Computed values

Within DFT (PBEsol), ordered Cs$_{0.5}$Rb$_{2.5}$AuBr$_{2}$ [C2/m, monoclinic] is found to have a B$_{0}$ of 12 GPa.